DFT results

## PmTiSbO$_{6}$ (space group P312)
PBEsol, quasi-harmonic to first order results
PBEsol mean coefficient of linear thermal expansion (CLTE) between 300 and 1000 K: 5.3 10⁻⁶/K
direction-averaged linear CTE at 300 K from PBEsol: 4.1 10⁻⁶/K
thermodynamic Gruneisen parameter γ$_{th}$ from PBEsol at T = 300 K: 0.71
(∂P/∂T)_V at 300 K from PBEsol: 1.73 MPa/K
α$_{a}$ at 300 K (PBEsol): 3.7 10⁻⁶/K
α$_{b}$ (300 K, PBEsol): 3.7 10⁻⁶/K

## CsMoN$_{2}$ (space group Fd$\bar{3}$m)
r²SCAN results
volume per atom: 21 Å³ per atom